1. perovskite BaTiO3 with 1 La for Ba and 1 Sc for Ti in 8 formula units, one quasi-random cell, stress-free: r2SCAN+rVV10 (remark: not checked against measurements) total energy minus the combined energy of 0.875 BaTiO3 and 0.125 LaScO3, each in the perovskite structure -14.9 meV per formula unit
2. bare, unpassivated (110) InAs, surface As atom (bonded to 3 In, and to W of the adsorbate; 0.4 Å below the adsorbate-free surface's top heavy atom) beside the adsorbed product of the step WF6 → WF5* + F*, at a coverage of 0.64/nm²: r2SCAN on r2SCAN+rVV10 geometries (remark: the product may have lower forms; less sure, as electrons probably drifted into a level that the hole pulls down) Bader charge on core-ionised As, counting the hole's positive charge -0.80 e
3. AlN:Sb (8.33 cat%), layered hexagonal structure with the layers fixed flat, unstressed, disorder represented by a single Al44Sb4N48 quasirandom cell: r2SCAN+rVV10 effective coordination number (ECN) of Al 4.5, d_mean(Al), bond length 1.954 angstrom, effective coordination number (ECN) of Sb 4.3, d_mean(Sb), bond length 2.191 angstrom, effective coordination number (ECN) of N 4.4, d_mean(N), bond length 1.961 angstrom
4. a single C adatom on bare RuAl(110): transition-state theory on r2SCAN+rVV10 with rev-vdW-DF2's prefactor (remark: this method missed its lab check on barriers; the program warned about an electronic state; the slab's magnetism may be an artefact) hopping rate per path in the easiest direction at 25 °C 9.8e-18 s⁻¹, hopping rate per path in the easiest direction at 100 °C 8.9e-12 s⁻¹, hopping rate per path in the easiest direction at 250 °C 5.5e-05 s⁻¹, hopping rate per path in the easiest direction at 400 °C 0.32 s⁻¹
5. SiO2 on pseudomorphic Si0.5Ge0.5(001) with the in-plane lattice constant of Si, Si dangling bond (backed by two Si and one Ge, a centre of the Pb family) near the interface, 0.9 Å into the Si0.5Ge0.5 from interface 1, total charge 0, reaction: Si-H + H′2 → Si-H′ + HH′: RPBE (remark: one path at one site in one model; the products have a lower arrangement; the same calculation in HSE06 missed its lab check) activation energy of the reverse reaction 2.26 eV, energy change of the reaction (products minus reactants) 0.13 eV
6. F_O in amorphous In-Ga-Zn-O (In:Ga:Zn = 3:1:1), O site originally coordinated by Zn (2.07 Å) and three In (2.12, 2.16 and 2.22 Å): DD-PBE0 (remark: a learned potential made the glass; not checked against measurements; one site in one model) Fermi level, counted upwards from the conduction band minimum, at which the ion takes two electrons and parts into a neutral O vacancy and a distant ion (charge +1) 0.36 eV
7. diamond cubic Si (Fd-3m), Ge on Si's site next to Pt on Si's site, net spin 1 μB at charge +1 and 0 μB at charge 0: DD-r2SCAN (remark: the spin is unsure; the pair isn't bound at some charges; the carrier changes its orbital on the way; such barriers missed their lab check, and real ones can be far lower) Marcus barrier height for hole trapping at the defect with charge 0 0.09 eV
8. germanium (100)-(2×1) surface with one SH group and one hydrogen atom per dimer and the groups lined up on one side of the row, those unreacted S-H bonds that were held in place (2 per cell) around the step S-H* + HfCl4 → S-HfCl3* + HCl, 1.3 nm² per periodic cell: finite-field PBEsol (remark: not checked against measurements; the product may have lower forms; each bond is taken as a local mode) total infrared stretching intensity after the reaction step, polarised perpendicular to the surface 1 km/mol
9. the reactant complex of the gas-phase protolysis Ti(OH)3Cl + H2O → Ti(OH)4 + HCl, singlet: ωB97M-V//ωB97X-D3(BJ) (remark: not checked against measurements) relative enthalpy at 298 K (vs. separated reactants) -37.1 kJ/mol
10. Pt_4 cluster adsorbed on Rh(111), best structure from the search, no reaction with the substrate: RPBE (remark: the same calculation in r2SCAN+rVV10 missed its lab check; a larger cell may hold a lower, longer shape) energy per atom to break the cluster up completely into isolated adatoms on the surface 0.33 eV, binding energy of one atom to the rest of the adsorbed cluster, relative to an isolated adatom (positive if bound) 0.29 eV, ΔE per atom relative to bulk metal 0.45 eV, energy released per atom on forming the adsorbed cluster from free gas-phase atoms (positive if exothermic) 4.38 eV, E_2 + E_2 − EN (adsorbed clusters, N the total number of atoms) 0.75 eV
11. sphalerite-type ZnS(110) with a 2:1 mix of molecular and dissociated (SH + H) H2S, totaling one molecule per surface Zn, gain peak (mostly the S-H stretch of hydrogen-bonded SH2 bonded to Zn) in the infrared difference spectrum (after less before, reacting groups only, field normal to the surface, 20 cm-1 line width) of the step S-H* + HfCl4 → S-HfCl3* + HCl, 1.2 nm² per periodic cell: r2SCAN+rVV10 (remark: not checked against measurements; the product may have lower forms) ΔIIR gained per cell (equal-height single line) 31 km/mol
12. the aqueous cleavage of the Si-As bond of SiH2(OH)-AsH2 (a cluster model of arsenic-doped silicon) by acid hydrolysis with H3O⁺, 3 further explicit waters, etchant at 1 mol/L, associative path: LC-ωPBE-D3(BJ)/SMD//B3LYP-D4 (remark: this method missed its lab check; the change with temperature is unreliable; probably too high, as the hydronium must stay beside the bond) log10 of the Eyring rate constant per bond (s⁻¹) at 80 °C and 1 M etchant -0.1, log10 of the Eyring rate constant per bond (s⁻¹) at 160 °C and 1 M etchant 0.5
13. the reactant complex of the gas-phase ligand exchange TaH3(CH3O)2 + AlH3 → TaH4(CH3O) + AlH2(CH3O), singlet: ωB97M-V//ωB97X-D3(BJ) (remark: not checked against measurements) relative enthalpy at 298 K (vs. separated reactants) -160.3 kJ/mol
14. Nb2N (P-31m), Cl migration by the interstitial mechanism, at rest Cl takes a site of N and pushes that atom out, at the highest saddle for diffusion in three dimensions, Cl next to 5 Nb and 3 N: r2SCAN (remark: rough, from a coarse k-mesh) V_rel 21.7 Å^3
15. GeSe2 in non-crystalline form, one H2O molecule, guest stationary in the most stable position of one cell, its centre 3.08 Å from the nearest atom of the empty glass, nearest guest–host pair H–Se at 2.54 Å: r2SCAN+rVV10 (remark: a learned potential made the glass) maximum guest harmonic frequency in the frozen-host approximation 3710 cm⁻¹, harmonic wavenumber ν̃ of the 2nd highest guest mode in a rigid glass matrix 3610 cm⁻¹, 3rd highest harmonic vibrational wavenumber of the guest in the rigid glass 1590 cm⁻¹, ω_harm of the guest (4th highest mode, fixed host) 400 cm⁻¹, ω_harm of the guest (5th highest mode, fixed host) 370 cm⁻¹, ω_harm of the guest (6th highest mode, fixed host) 310 cm⁻¹
16. amorphous In-Ga-Zn-O (In:Ga:Zn = 1:3:6), O atom (bonded to 1 In, 2 Ga and 1 Zn; 2.86 Å from the defect) at interstitial H (charge -1; as a hydroxyl; nearest metals Ga at 2.5 Å, Zn at 2.7 Å, Ga at 2.8 Å, Zn at 2.9 Å and In at 2.9 Å): r2SCAN (remark: such values missed their lab check; a learned potential made the glass; metals trap two of the electrons, and in HSE06 such forms are almost never as stable as charge +1; includes a lasting rearrangement of the glass) electric quadrupole coupling constant C_Q of the O-17 nucleus -1.41 MHz, EFG tensor asymmetry 0.66